Calculated properties

At the HSE level, Fe$_2$PdBr$_8$ [C2/m] shows a magnitude of the largest Fe magnetic moment within atomic spheres of 3.88 μ_B and a magnitude of the largest Br magnetic moment within atomic spheres of 0.18 μ_B. According to HSE, La4MgMn3O12 [P-1] has a magnitude of the largest Mn magnetic moment within atomic spheres of 3.25 μ_B. At the HSE level, NiAsS [Pca21] shows a magnitude of the largest Ni magnetic moment within atomic spheres of 1.07 μ_B. According to HSE, K(O$_2$)$_4$ [P1] has a magnitude of the largest O magnetic moment within atomic spheres of 0.57 μ_B.